Simulation summary

crystal; space group; functional; density-of-states mass of conduction electrons [m₀]; conduction band effective density of states Nc at room temperature [cm⁻³]; CB1–CB2 separation [eV]; effective mass (holes) [m₀]; valence band DOS mass [m₀]; Nv at room temperature [cm⁻³]
CuIn2AsTe2; I-4m2; r²SCAN+rVV10; 0.027; 1.1e+17; 1.33; 0.47; 1.1; 2.7e+19